Within HSE06-D3//r2SCAN+rVV10, HNEtMe adsorbed on Si(100)-(2×1), with one OH and one H on each dimer, and every OH on the same side of the row (coverage 0.85 per nm², intact) (remark: not checked against measurements) is found to have an adsorption energy (negative if bound) of -0.91 eV.

Within optB88-vdW//rev-vdW-DF2, the BBr3/W(110) adsorption system (remark: the same calculation in rev-vdW-DF2 missed its lab check; some starts fell apart, so it may be short-lived) is found to have an adsorption energy (negative if bound) of -0.82 eV and a formation energy (against HBr(g), BH3(g) and H2(g)) of -2.93 eV.

Within optB88-vdW//rev-vdW-DF2, Si2H6 adsorbed on Si-terminated t-MoSi2(112) (remark: the same calculation in rev-vdW-DF2 missed its lab check) is found to have an adsorption energy (negative if bound) of -0.46 eV and a formation energy (against SiH4(g) and H2(g)) of -0.33 eV.

SiH(NMe2)3 adsorbed on bare α-Al2O3(0001) (adsorbed without dissociation, 0.73/nm²) was studied in HSE06-D3//r2SCAN+rVV10 (remark: not checked against measurements), where its adsorption energy (negative if bound) equals -2.67 eV.